Computed values

Crystal & Space group & Functional & Remark & net magnetization [μ_B/atom] \\
\hline
monoclinic RbLiHfTe$_{3}$ & P2$_{1}$/m, #11 & r2SCAN meta-GGA & - & 0.0 \\
monoclinic Cs$_{2}$CaSiO$_{4}$ & P2$_{1}$/m, #11 & r2SCAN meta-GGA & - & 0.0 \\
Pd3In & P4/mmm & DFT-LDA & - & 0.0 \\
LiLuCo2B8 & Amm2 & r2SCAN meta-GGA & - & 0.0 \\
rhombohedral InCrO$_{3}$ & R3c, #161 & r2SCAN+U & - & 0.6 \\
K2HfS2F2 & C2/m & r2SCAN+rVV10 & - & 0.0 \\
tetragonal Nb$_{2}$Pd$_{2}$Zn & I4/mmm, #139 & DFT (PBE) & - & 0.0 \\
tetragonal TaIr & I4$_{1}$/amd, #141 & r2SCAN meta-GGA & - & 0.0 \\
orthorhombic Sc$_{2}$UO$_{5}$F$_{2}$ & Cmmm, #65 & r2SCAN meta-GGA & - & 0.0 \\
orthorhombic BaCu$_{2}$Se$_{2}$ & - & r2SCAN meta-GGA & - & 0.0 \\
Ba2SnI6 & P31m & r2SCAN+rVV10 & - & 0.0 \\
cubic Ta$_{2}$MoTc & Fm$\bar{3}$m, #225 & r2SCAN meta-GGA & - & 0.0 \\
trigonal Rb$_{3}$Cl$_{2}$ & P$\bar{3}$m1, #164 & DFT (PBE) & - & 0.0 \\
hexagonal YbRh$_{6}$P$_{4}$ & P$\bar{6}$m2, #187 & r2SCAN meta-GGA & the magnetic order is undecided & 0.0 \\
cubic double perovskite BYNO & - & r2SCAN+rVV10 & - & 0.0 \\
IrBe3 & I4/mmm & r2SCAN meta-GGA & - & 0.0 \\
BaHCl & P4/nmm & rev-vdW-DF2 & - & 0.0 \\
orthorhombic VS$_{3}$ & Ama2, #40 & r2SCAN meta-GGA & the magnetic order is undecided & 0.0 \\
hexagonal KZnP & P6$_{3}$/mmc, #194 & r2SCAN meta-GGA & - & 0.0 \\
tetragonal Zr$_{3}$Ir & I$\bar{4}$2m, #121 & r2SCAN meta-GGA & - & 0.1 \\
orthorhombic LiYZnPo$_{3}$ & Cmc2$_{1}$, #36 & r2SCAN+rVV10 & - & 0.0 \\
orthorhombic KCuBeSiSe$_{4}$ & Ama2, #40 & r2SCAN+rVV10 & - & 0.0 \\
monoclinic GeF$_{3}$ & P2$_{1}$, #4 & r2SCAN meta-GGA & - & 0.0 \\
orthorhombic ScPt & Cmcm, #63 & r2SCAN meta-GGA & - & 0.0 \\